DFT results

Hf<sub>2</sub>MoPtSi<sub>2</sub> (space group Pmc2<sub>1</sub>, No. 26) was studied in PBEsol, where its formation energy equals -0.9 eV/atom.

Within r2SCAN-L, a Cl dopant on a C site in Zr<sub>2</sub>C (dizirconium carbide) (space group C2/m, No. 12) (1 out of 12) (remark: doubtful: it includes the strain energy of another functional's geometry) is found to have a substitution energy of 1.1 eV.

A neutral K vacancy (site 1 of 2) in K2TaNbO6 (space group Cm) (30-atom cell) was studied in SOGGA, where its calculated widest gap near the Fermi level equals 2.199 eV and its calculated gap between filled and empty levels equals 0.000 eV. In the lab, undoped KTa0.5Nb0.5O3 (alloy) shows a band gap of 3.6 eV.

The (11-20) surface of WMo2CrN4 (space group P-6m2) (5.6 Å film) was studied in r2SCAN, where its surface energy equals 2.5 J/m2.

Within SG4, the (100) surface of SrCuSF (space group P4/nmm, No. 129) (9.7 Å slab) is found to have an ionization energy of 3.7 eV.

The (110) surface of SrSbS2I (space group P21/m) (12.6 Å film) was studied in r2SCAN, where its ionization energy equals 6.2 eV.

Within PBEsol, Mn substituting for Mg in MgLa5Sc2 (space group I4mm) (1 in 4) is found to have a density of states within about 0.4 eV of the Fermi level of 1.333 states/eV per atom, a spin polarisation near the Fermi level of -0.64 %, a net spin moment of the cell of 3.393 μB and a largest spin moment on one atom of 4.029 μB.

Within SevenNet-0 (machine-learned potential), Li substituting for Mg in MgTaRuIr (space group F-43m) (1 in 8) is found to have a substitution energy of 0.3 eV.

Within HSE06, a (10-10)-oriented film of RuB (ruthenium monoboride) (around 12 Å in thickness) is found to have a calculated band gap of 0.0 eV.

Within PET-MAD-S 1.6 (machine-learned potential), the (001) surface of IrSnSe (space group P2<sub>1</sub>/c, No. 14) (8.9 Å slab) is found to have a surface energy of 0.9 J/m2.

Within HSE06, a Se dopant on a Te site in Sc<sub>2</sub>SbTe (space group P4/mmm, No. 123) (1 out of 8) (remark: doubtful: it includes the strain energy of another functional's geometry) is found to have a substitution energy of -0.9 eV.

Within r2SCAN, the (010) surface of Sc<sub>2</sub>Mn<sub>2</sub>Ga<sub>2</sub>C (space group C2/m, No. 12) (6.6 Å slab) is found to have a density of states within about 0.2 eV of the Fermi level of 0.563 states/eV per atom, a spin polarisation near the Fermi level of 5.82 % and a largest spin moment on one atom of 3.266 μB.

The (110) surface of Hf<sub>2</sub>Nb<sub>3</sub>TiC<sub>6</sub> (space group C2/m, No. 12) (9.0 Å slab) was studied in rev-vdW-DF2, where its work function equals 3.7 eV.

Sb<sub>4</sub>As<sub>2</sub>S<sub>3</sub> (space group C2/m, No. 12) was studied in PBEsol, where its volume equals 25 Å³/atom.

Within r2SCAN+rVV10, neutral Cu on the S site (next to 3 Cr and 1 Cu) in A-site-ordered spinel CuGaCr<sub>4</sub>S<sub>8</sub> (28-atom supercell) (remark: not the ground state; doubtful: the moment doesn't fit the electron count, so bands are partly filled on this k-mesh) is found to have a calculated widest gap near the Fermi level of 0.228 eV and a calculated gap between filled and empty levels of 0.000 eV.

In2Ga2AsSb3 (space group Pm) was studied in r2SCAN, where its lattice constant a equals 7.254 Å, its lattice constant b equals 4.378 Å and its lattice constant c equals 7.627 Å.

Within PBEsol, an In dopant on a Pd site (11-fold site) in Pd<sub>5</sub>AuAs (space group P4/mmm, No. 123) (1 out of 20) is found to have a density of states within about 0.4 eV of the Fermi level of 0.483 states/eV per atom.

Within r2SCAN, a neutral Y interstitial in Y6Au5Sn (space group Cmmm) (36-atom cell) is found to have a density of states within about 0.4 eV of the Fermi level of 0.624 states/eV per atom.

A N dopant on a Si site in Ra<sub>2</sub>Si (space group Fm-3m, No. 225) (1 out of 8) was studied in r2SCAN, where its substitution energy equals 1.7 eV.

Within r2SCAN+D4, the (010) surface of Na<sub>5</sub>InO<sub>4</sub> (space group Pmmn, No. 59) (15.2 Å slab) is found to have a surface energy of 0.8 J/m2.

Within r2SCAN+SOC, an Ir dopant on an Ag site in L12 Pt<sub>3</sub>Ag (space group Pm-3m, No. 221) (1 out of 8) is found to have a density of states within about 0.4 eV of the Fermi level of 0.937 states/eV per atom.

Within PBEsol, Pd<sub>4</sub>Te (space group Fdd2, No. 43) is found to have a volume of 16 Å³/atom.

Within r2SCAN, In<sub>4</sub>AsPSb<sub>2</sub> (space group I-4, No. 82) is found to have a density of 5.434 g/cm³, a mean distance to the nearest neighbour of 2.652 Å, a lattice constant a of 6.286 Å, a lattice constant c of 12.51 Å, a mean distance from P to its 4 nearest neighbours of 2.582 Å and a mean distance from As to its 4 nearest neighbours of 2.656 Å.

Within AM05, Bi substituting for V (site 2 of 3) in Ba5V5O14 (space group P-3m1) (1 in 5) (remark: doubtful: it includes the strain energy of another functional's geometry) is found to have a substitution energy of 3.6 eV.

The (010) surface of Sc<sub>2</sub>CoSiGe (space group C2/m, No. 12) (7.9 Å slab) was studied in GAM, where its work function equals 3.8 eV.

Within PBEsol, the (100) surface of SrTiIr (space group P4/nmm, No. 129) (4.3 Å slab) is found to have a density of states within about 0.2 eV of the Fermi level of 1.057 states/eV per atom.

Within HSE06, Mn substituting for Sb in Y8Sb3Te4S (space group R-3m) (1 in 6) (remark: doubtful: it includes the strain energy of another functional's geometry) is found to have a substitution energy of 5.7 eV.

Within r2SCAN, a Be dopant on a Si site in Hf<sub>3</sub>Si<sub>2</sub> (space group P4/mbm, No. 127) (1 out of 12) is found to have a density of states within about 0.4 eV of the Fermi level of 0.642 states/eV per atom.

S substituting for N in Hf2CN (space group I41/amd) (1 in 8) was studied in optPBE-vdW, where its density of states within about 0.4 eV of the Fermi level equals 0.230 states/eV per atom.

The (001) surface of FeAu4 (space group I4/mmm) (9.9 Å film) was studied in PBEsol, where its surface energy equals 1.1 J/m2.

The (0001) surface of MgNiO<sub>3</sub> (space group R-3, No. 148) (9.0 Å slab) was studied in PBEsol, where its surface energy equals 0.8 J/m2.

A Ge dopant on an As site in K<sub>2</sub>Ca<sub>2</sub>PAs (space group P4mm, No. 99) (1 out of 4) was studied in r2SCAN+rVV10, where its net spin moment of the cell equals 1 μB and its largest spin moment on one atom equals 0.429 μB.